crystal, system, theory, remark, result
amorphous InGaZnO4 with a low mass density of 5.24 g cm⁻³, "In atom (neighbours O at 2.11, 2.12, 2.12, 2.22 and 2.24 Å; nearest metal Ga at 3.35 Å; 4.34 Å from the defect) at an O vacancy (charge +1; the missing O was bonded to 1 In, 1 Ga and 2 Zn; nearest metals In at 1.9 Å, Zn at 2.3 Å, Zn at 2.4 Å, Ga at 2.7 Å and Zn at 3.6 Å)", LAK on r2SCAN geometries, a learned potential made the glass; this form is never the stable one in HSE06, atomic s spin population ρs in the PAW sphere 0.002 electrons; α minus β p-electron population in the atom's PAW sphere 0.000 electrons; d-projected spin population within the atomic PAW sphere 0.000 electrons
"In-Ga-Zn oxide (amorphous, 2:3:1 metal atomic ratio)", "H atom (neighbours In at 1.98 Å (which has 5 O), In at 2.00 Å (5 O); nearest O at 2.46 and 2.60 Å) at an O vacancy holding one H (charge 0; as H on metal; the missing O was bonded to 1 In and 2 Ga; nearest metals Ga at 1.8 Å, Ga at 1.9 Å, In at 2.2 Å, Ga at 3.5 Å and Ga at 3.8 Å)", LAK on r2SCAN geometries, a learned potential made the glass; this form is never the stable one in HSE06, atomic s spin population ρs in the PAW sphere 0.019 electrons
"In-Ga-Zn oxide (amorphous, 1:3:2 metal atomic ratio)", "O atom (neighbours Ga at 1.92 Å (which has 4 O), Zn at 2.00 Å (4 O), In at 2.17 Å (4 O), Zn at 2.19 Å (4 O); 3.05 Å from the defect) at an O vacancy (charge +1; the missing O was bonded to 2 In and 1 Ga; nearest metals In at 1.6 Å, In at 2.3 Å, Ga at 2.8 Å, Zn at 3.3 Å and Ga at 3.4 Å)", r2SCAN, a learned potential made the glass; this form is never the stable one in HSE06, atomic s spin population ρs in the PAW sphere 0.004 electrons; α minus β p-electron population in the atom's PAW sphere 0.033 electrons
amorphous Ga-Zn-O with Ga:Zn = 1:2, "Ga atom (neighbours O at 1.82, 1.83, 1.87 and 1.91 Å; nearest metal Zn at 3.02 Å; 5.03 Å from the defect) at an O vacancy (charge +1; the missing O was bonded to 1 Ga and 2 Zn; nearest metals Ga at 1.7 Å, Zn at 1.9 Å, Zn at 2.3 Å, Ga at 3.0 Å and Ga at 3.5 Å)", LAK on r2SCAN geometries, a learned potential made the glass; this form is never the stable one in HSE06, atomic s spin population ρs in the PAW sphere 0.002 electrons; α minus β p-electron population in the atom's PAW sphere 0.002 electrons; d-projected spin population within the atomic PAW sphere 0.001 electrons
"In-Ga-Zn oxide (amorphous, 3:1:2 metal atomic ratio)", "In atom (neighbours O at 2.04, 2.13, 2.16, 2.26, 2.33 and 2.37 Å; nearest metal Zn at 3.03 Å; 3.87 Å from the defect) at interstitial H (charge 0; as H on metal; nearest metals Zn at 1.7 Å, Zn at 1.8 Å, Zn at 3.0 Å, In at 3.6 Å and In at 3.7 Å)", r2SCAN, a learned potential made the glass; the structure isn't a minimum in HSE06; this form is never the stable one in HSE06, atomic s spin population ρs in the PAW sphere -0.002 electrons; α minus β p-electron population in the atom's PAW sphere -0.001 electrons; d-projected spin population within the atomic PAW sphere 0.000 electrons